First-principles data

rev-vdW-DF2 run on HfTiSe2Te2 in C2/m finished: energy of formation = -1.00 eV per atom
hybrid DFT (HSE06) run on Cd3BeS3Se in P4/mmm (remark: doubtful: it includes the strain energy of another functional's geometry) finished: energy of formation = -0.41 eV per atom
hybrid DFT (HSE06) run on orthorhombic ZrAu3 in No. 59 finished: energy of formation = -0.53 eV per atom
hybrid DFT (HSE06) run on monoclinic Cu2GeO3 in No. 8 finished: energy of formation = -0.83 eV per atom